compound & symmetry & case & functional & remark & result \\
\hline
sinoite (N$_{2}$OSi$_{2}$) & - & Ni$_\text{Si}$, charge -2, spin 1, about C1 symmetry, nucleus: Ni with 1 O at 1.88 Å and 3 N at 1.93 to 1.96 Å, part of the defect and with the most spin & PBEsol on HSE06 geometries & not checked against measurements; the sign means little, as η is near 1 & C$_{Q}$(⁶¹Ni) 32.2 MHz \\
Si-I & - & In$_\text{Si}$-Ni$_\text{i}$, charge 0, spin 1/2, about Cs symmetry, nucleus: Ni with 5 Si at 2.27 to 2.37 Å and 1 In at 2.53 Å, part of the defect and with the most spin & HSE06 hybrid DFT & not checked against measurements & C$_{Q}$(⁶¹Ni) -20.4 MHz; asymmetry parameter η 0.20 \\
MgO & Fm-3m & Ni$_\text{Mg}$, charge 0, spin 1, about Oh symmetry, nucleus: Ni with 6 O at 2.11 Å, part of the defect and with the most spin & r2SCAN on HSE06 geometries & not checked against measurements & C$_{Q}$(⁶¹Ni) 0.00 MHz \\